Calculated properties

orthorhombic Ti2NiO5 (Cmcm, no. 63), at 300 kelvin
functional: r2SCAN+U
frequency at 50% cumulative lattice thermal conductivity for 100 nm grains: 101 cm⁻¹
frequency at 90% cumulative lattice thermal conductivity for 100 nm grains: 342 cm⁻¹